Relaxed structures from a DFT study of the step MoCl5 → MoCl4* + Cl* on bare Mo(110)

They can include metastable forms, forms that only their symmetry keeps from distorting, and reference structures, such as a clean host or a free molecule. Many lattices were held, and may come from another functional. Learned potentials proposed many of the starting structures, and made any amorphous part.

A slab (5 Cl and 65 Mo atoms), relaxed in r2SCAN+rVV10 with the first 32 atoms held:
70
Lattice="10.8912 0 0 -3.6304 10.2683 0 0 0 19" pbc="T T F"
Mo 0.908 1.284 4.75
Mo 3.63 1.284 4.75
Mo 6.353 1.284 4.75
Mo 9.076 1.284 4.75
Mo 0 3.851 4.75
Mo 2.723 3.851 4.75
Mo 5.446 3.851 4.75
Mo 8.168 3.851 4.75
Mo -0.908 6.418 4.75
Mo 1.815 6.418 4.75
Mo 4.538 6.418 4.75
Mo 7.261 6.418 4.75
Mo -1.815 8.985 4.75
Mo 0.908 8.985 4.75
Mo 3.63 8.985 4.75
Mo 6.353 8.985 4.75
Mo 0 0 6.973
Mo 2.723 0 6.973
Mo 5.446 0 6.973
Mo 8.168 0 6.973
Mo -0.908 2.567 6.973
Mo 1.815 2.567 6.973
Mo 4.538 2.567 6.973
Mo 7.261 2.567 6.973
Mo -1.815 5.134 6.973
Mo 0.908 5.134 6.973
Mo 3.63 5.134 6.973
Mo 6.353 5.134 6.973
Mo -2.723 7.701 6.973
Mo 0 7.701 6.973
Mo 2.723 7.701 6.973
Mo 5.446 7.701 6.973
Mo 0.899 1.274 9.194
Mo 3.644 1.294 9.211
Mo 6.363 1.291 9.19
Mo 9.092 1.281 9.202
Mo 0.012 3.85 9.213
Mo 2.731 3.844 9.247
Mo 5.438 3.865 9.202
Mo 8.169 3.856 9.207
Mo -0.909 6.408 9.184
Mo 1.812 6.418 9.234
Mo 4.549 6.42 9.183
Mo 7.26 6.414 9.211
Mo -1.822 8.975 9.193
Mo 0.884 8.978 9.2
Mo 3.642 8.977 9.205
Mo 6.344 8.988 9.202
Mo 2.712 0.012 11.346
Mo 7.255 2.574 11.304
Mo 9.955 2.584 11.333
Mo 6.322 5.143 11.34
Mo 9.082 5.105 11.333
Mo 2.815 7.698 11.323
Mo 5.477 7.666 11.338
Mo 8.172 7.686 11.294
Mo 1.826 10.259 11.342
Mo 10.849 0.023 11.386
Mo 1.764 2.584 11.396
Mo 3.674 5.101 11.396
Mo 0.812 5.196 11.369
Mo 4.603 10.247 11.38
Mo 4.616 2.552 11.472
Mo -0.016 7.672 11.468
Cl 2.116 4.38 13.289
Mo 0.458 10.211 13.378
Cl 1.585 0.64 13.513
Cl 2.957 9.458 13.457
Cl 4.693 2.229 13.966
Cl -0.066 7.908 13.954

A slab (5 Cl and 65 Mo atoms), relaxed in rev-vdW-DF2 with the first 32 atoms held:
70
Lattice="10.8912 0 0 -3.6304 10.2683 0 0 0 19" pbc="T T F"
Mo 0.908 1.284 4.75
Mo 3.63 1.284 4.75
Mo 6.353 1.284 4.75
Mo 9.076 1.284 4.75
Mo 0 3.851 4.75
Mo 2.723 3.851 4.75
Mo 5.446 3.851 4.75
Mo 8.168 3.851 4.75
Mo -0.908 6.418 4.75
Mo 1.815 6.418 4.75
Mo 4.538 6.418 4.75
Mo 7.261 6.418 4.75
Mo -1.815 8.985 4.75
Mo 0.908 8.985 4.75
Mo 3.63 8.985 4.75
Mo 6.353 8.985 4.75
Mo 0 0 6.973
Mo 2.723 0 6.973
Mo 5.446 0 6.973
Mo 8.168 0 6.973
Mo -0.908 2.567 6.973
Mo 1.815 2.567 6.973
Mo 4.538 2.567 6.973
Mo 7.261 2.567 6.973
Mo -1.815 5.134 6.973
Mo 0.908 5.134 6.973
Mo 3.63 5.134 6.973
Mo 6.353 5.134 6.973
Mo -2.723 7.701 6.973
Mo 0 7.701 6.973
Mo 2.723 7.701 6.973
Mo 5.446 7.701 6.973
Mo 0.902 1.269 9.191
Mo 3.653 1.291 9.203
Mo 6.361 1.291 9.195
Mo 9.094 1.277 9.21
Mo 2.734 3.844 9.236
Mo 0.006 3.852 9.206
Mo 5.437 3.865 9.206
Mo 8.169 3.856 9.21
Mo -0.908 6.408 9.185
Mo 1.814 6.418 9.232
Mo 4.55 6.422 9.185
Mo 7.259 6.412 9.211
Mo -1.822 8.978 9.193
Mo 0.881 8.982 9.206
Mo 3.638 8.981 9.207
Mo 6.346 8.992 9.204
Mo 1.808 2.617 11.326
Mo 7.252 2.573 11.312
Mo 9.967 2.58 11.334
Mo 9.081 5.103 11.336
Mo 2.819 7.693 11.334
Mo 5.476 7.668 11.34
Mo 8.166 7.682 11.296
Mo 1.812 10.263 11.347
Mo 2.686 0.012 11.373
Mo 10.868 0.03 11.417
Mo 3.67 5.1 11.398
Mo 6.326 5.134 11.35
Mo 0.82 5.196 11.371
Mo 4.601 10.245 11.379
Mo 4.605 2.535 11.49
Mo -0.007 7.665 11.457
Cl 2.101 4.341 13.292
Mo 0.42 10.129 13.405
Cl 2.934 9.448 13.456
Cl 1.512 0.239 13.626
Cl -0.027 7.81 13.942
Cl 4.617 2.165 13.981

A slab (5 Cl and 65 Mo atoms), relaxed in PBEsol with the first 32 atoms held:
70
Lattice="10.8912 0 0 -3.6304 10.2683 0 0 0 19" pbc="T T F"
Mo 0.908 1.284 4.75
Mo 3.63 1.284 4.75
Mo 6.353 1.284 4.75
Mo 9.076 1.284 4.75
Mo 0 3.851 4.75
Mo 2.723 3.851 4.75
Mo 5.446 3.851 4.75
Mo 8.168 3.851 4.75
Mo -0.908 6.418 4.75
Mo 1.815 6.418 4.75
Mo 4.538 6.418 4.75
Mo 7.261 6.418 4.75
Mo -1.815 8.985 4.75
Mo 0.908 8.985 4.75
Mo 3.63 8.985 4.75
Mo 6.353 8.985 4.75
Mo 0 0 6.973
Mo 2.723 0 6.973
Mo 5.446 0 6.973
Mo 8.168 0 6.973
Mo -0.908 2.567 6.973
Mo 1.815 2.567 6.973
Mo 4.538 2.567 6.973
Mo 7.261 2.567 6.973
Mo -1.815 5.134 6.973
Mo 0.908 5.134 6.973
Mo 3.63 5.134 6.973
Mo 6.353 5.134 6.973
Mo -2.723 7.701 6.973
Mo 0 7.701 6.973
Mo 2.723 7.701 6.973
Mo 5.446 7.701 6.973
Mo 0.899 1.275 9.168
Mo 3.64 1.296 9.187
Mo 6.363 1.293 9.165
Mo 9.088 1.281 9.181
Mo 0.016 3.845 9.196
Mo 2.731 3.846 9.218
Mo 5.438 3.865 9.18
Mo 8.17 3.858 9.184
Mo -0.908 6.408 9.163
Mo 1.811 6.415 9.209
Mo 4.548 6.423 9.162
Mo 7.259 6.411 9.188
Mo -1.823 8.973 9.168
Mo 0.888 8.975 9.176
Mo 3.641 8.977 9.181
Mo 6.346 8.988 9.18
Mo 2.713 0.005 11.286
Mo 10.85 0.026 11.331
Mo 7.258 2.572 11.259
Mo 9.951 2.583 11.292
Mo 3.671 5.099 11.345
Mo 6.327 5.14 11.295
Mo 9.076 5.109 11.289
Mo 0.813 5.2 11.324
Mo 2.821 7.7 11.293
Mo 5.479 7.67 11.293
Mo 8.169 7.688 11.25
Mo 4.602 10.248 11.326
Mo 1.83 10.26 11.286
Mo 4.607 2.548 11.422
Mo 1.761 2.58 11.371
Mo -0.008 7.674 11.421
Cl 2.123 4.374 13.196
Mo 0.455 10.222 13.323
Cl 1.64 0.737 13.395
Cl 2.89 9.399 13.361
Cl 4.698 2.218 13.878
Cl -0.127 7.954 13.867
